Formula & Symmetry & Method & Result \\
\hline
Ni$_2$SnSb & P-6m2 & DFT-r2SCAN & electron occupation of the 5s subshell per antimony atom 1.7; Sb 5s-band center vs. E$_F$ (occupied states) -9.91 eV; electron occupation of the 5p subshell per antimony atom 3.5; Sb 5p-band center vs. E$_F$ (occupied states) -3.90 eV \\
Tl$_3$La$_2$AcSe$_6$ & C2/m & r2SCAN+rVV10 & electron occupation of the 6s subshell per thallium atom 1.9; occupied Tl 6s band center relative to the valence band maximum -4.46 eV; electron occupation of the 6p subshell per thallium atom 0.9; electron occupation of the 5d subshell per lanthanum atom 1.7; electron occupation of the 4f subshell per lanthanum atom 0.2; occupied La 4f band center relative to the valence band maximum -1.48 eV \\
Ba$_2$HgNpS$_6$ & P2$_1$/c & r2SCAN+rVV10 & electron occupation of the 5p subshell per barium atom 6.0; occupied Ba 5p band center relative to the valence band maximum -11.87 eV; electron occupation of the 5d subshell per mercury atom 9.9; occupied Hg 5d band center relative to the valence band maximum -6.39 eV; electron occupation of the 6d subshell per neptunium atom 2.9; electron occupation of the 5f subshell per neptunium atom 3.9 \\
Nb$_5$Mo$_4$Cu & P4/mmm & DFT-r2SCAN & electron occupation of the 4d subshell per niobium atom 4.2; Nb 4d-band center vs. E$_F$ (occupied states) -2.16 eV; electron occupation of the 4d subshell per molybdenum atom 5.3; Mo 4d-band center vs. E$_F$ (occupied states) -2.05 eV; electron occupation of the 3d subshell per copper atom 9.6; Cu 3d-band center vs. E$_F$ (occupied states) -3.42 eV \\
SrCa$_3$Mn$_3$TiO$_{12}$ & Amm2 & r2SCAN+U & electron occupation of the 3d subshell per manganese atom 4.8; occupied Mn 3d band center relative to the valence band maximum -4.44 eV; electron occupation of the 3d subshell per titanium atom 2.0; occupied Ti 3d band center relative to the valence band maximum -3.74 eV; electron occupation of the 2p subshell per oxygen atom 5.1; occupied O 2p band center relative to the valence band maximum -2.65 eV \\
NbRhIrIn & I-4m2 & DFT-r2SCAN & electron occupation of the 5s subshell per indium atom 1.1; In 5s-band center vs. E$_F$ (occupied states) -7.36 eV; electron occupation of the 5p subshell per indium atom 2.3; In 5p-band center vs. E$_F$ (occupied states) -4.11 eV \\
ZrTiCSe & P-6m2 & DFT-r2SCAN & electron occupation of the 4p subshell per selenium atom 4.6; Se 4p-band center vs. E$_F$ (occupied states) -4.63 eV \\
Ca$_3$Pd$_4$Bi$_2$ & C2/m & DFT-r2SCAN & electron occupation of the 4d subshell per palladium atom 9.6; Pd 4d-band center vs. E$_F$ (occupied states) -2.81 eV; electron occupation of the 6s subshell per bismuth atom 1.8; Bi 6s-band center vs. E$_F$ (occupied states) -11.33 eV; electron occupation of the 6p subshell per bismuth atom 4.0; Bi 6p-band center vs. E$_F$ (occupied states) -2.95 eV \\
tantalum triselenide (TaSe$_3$) & Pmmn & r2SCAN+rVV10 & electron occupation of the 5d subshell per tantalum atom 3.8; electron occupation of the 4p subshell per selenium atom 4.3; Se 4p-band center vs. E$_F$ (occupied states) -2.96 eV \\
La$_3$CoAl$_3$Sn$_2$ & P-62m & DFT-r2SCAN & electron occupation of the 3p subshell per aluminum atom 2.1; Al 3p-band center vs. E$_F$ (occupied states) -2.75 eV; electron occupation of the 5s subshell per tin atom 1.3; Sn 5s-band center vs. E$_F$ (occupied states) -7.32 eV; electron occupation of the 5p subshell per tin atom 2.8; Sn 5p-band center vs. E$_F$ (occupied states) -2.04 eV \\
DyTi$_2$Ga$_4$ & I4/mmm & DFT-r2SCAN & electron occupation of the 5d subshell per dysprosium atom 2.3; Dy 5d-band center vs. E$_F$ (occupied states) -2.31 eV; electron occupation of the 3d subshell per titanium atom 2.9; Ti 3d-band center vs. E$_F$ (occupied states) -1.50 eV; electron occupation of the 4s subshell per gallium atom 1.1; Ga 4s-band center vs. E$_F$ (occupied states) -6.78 eV \\
Pu$_2$N$_2$F & C2/m & DFT-r2SCAN & electron occupation of the 6d subshell per plutonium atom 1.5; occupied Pu 6d band center relative to the valence band maximum -3.72 eV; electron occupation of the 5f subshell per plutonium atom 5.0; occupied Pu 5f band center relative to the valence band maximum -1.42 eV; electron occupation of the 2p subshell per nitrogen atom 3.8; occupied N 2p band center relative to the valence band maximum -3.28 eV \\